Formula; Space group; System; Method; Remark; Isotropic ²⁹Si hyperfine coupling a [MHz]; Axial ²⁹Si hyperfine coupling b (A∥ = a + 2b) [MHz]
4H-SiC; P63mc; Al on Si's site next to Sc on Si's site, 4H polytype, charge -1, spin 1/2, on the hexagonal site of Si and the quasi-cubic site of Si, about Cs symmetry, nucleus: Si with 4 C at 1.87 to 1.89 Å, 4.5 Å from the atom with the most spin, mean of 2 alike; PBEsol on HSE06 geometries; the isotropic part lacks core polarization; -5.46; -1.94